Computed values

(-111)-oriented monoclinic ZrO2 after surface hydroxylation (4.5 × 10¹⁴ OH/cm² in bridging sites), surface Zr atom (bonded to 6 O, and to Cl of the adsorbate; 1.6 Å below the adsorbate-free surface's top heavy atom; one of 2 alike) beside the adsorbed product of the step O-H* + SiCl4 → O-SiCl3* + HCl, at a coverage of 0.75/nm²
functional: r²SCAN ΔSCF on r²SCAN+rVV10 geometries
remark: its lab check passed, but had no case like this; the product may have lower forms; less sure for a transition metal in a compound
Zr 3d5/2 relative binding energy (substrate line set to zero): -0.01 eV
Zr 3d5/2 core-level shift excluding final-state screening, relative to the same line of the substrate: -0.07 eV
Zr 3d5/2 final-state shift vs. the substrate line: 0.06 eV